Computed values

Formula	Space group	Theory	K_0 [GPa]
Mg2InRuO6	R3	DFT (r2SCAN)	172
Cs5Ge2TeS6	P21/c	DFT (r2SCAN)	14
orthorhombic Mn2Sc3Si3	Cmcm, No. 63	DFT (r2SCAN)	99
monoclinic TiMnN2	P2/c, No. 13	DFT (r2SCAN)	194
tetragonal Th2COTe	I-4m2, No. 119	DFT (r2SCAN)	79
trigonal Rh5AlFeCu5O13	P3m1, No. 156	r²SCAN+U	190
tetragonal Mn9Si7N16	P-4, No. 81	DFT (r2SCAN)	187
orthorhombic Ga2Ir2Th3	Immm, No. 71	DFT (r2SCAN)	120